Simulation summary

Compound; Symmetry; System; Theory; Remark; Voronoi spin population of the atom [electrons]
monoclinic hafnia; P2_1/c; Ba substitutional on Hf paired with a W substitutional on Hf, charge +1, spin 1/2, about C1 symmetry, nucleus: W with 7 O at 1.79 to 2.25 Å, part of the defect, 4.68 Å from the atom with the most spin; PBEsol on HSE06 geometries; a lower, rearranged state exists; 0.000
4H-silicon carbide; -; Be substitutional on Si paired with a Sc substitutional on Si, 4H polytype, charge 0, spin 1/2, on the quasi-cubic site of Si and the quasi-cubic site of Si, about C1 symmetry, nucleus: C with 1 C at 1.50 Å, 1 Be at 1.89 Å, 2 Si at 1.95 Å and 1 Sc at 2.40 Å, 1.5 Å from the atom with the most spin; r²SCAN on HSE06 geometries; -; 0.227